First-principles data

a single Co adatom on Cu(100) with a quarter monolayer of I
functional: GGA-PBEsol
remark: not checked against measurements; the added element's arrangement is assumed
hopping diffusion barrier in the easiest direction: 0.732 eV

isolated Hf adatom on Ru(0001)
functional: RPBE
remark: the same calculation in r2SCAN+rVV10 missed its lab check on barriers
hopping diffusion barrier in the easiest direction: 0.363 eV